* BaSrMgSi₂O₇ (P2₁): r²SCAN elastic stiffness constant C11 139 GPa, elastic stiffness constant C12 59.3 GPa, elastic stiffness constant C13 62.1 GPa, elastic stiffness constant C22 152 GPa, elastic stiffness constant C23 69.9 GPa, elastic stiffness constant C33 158 GPa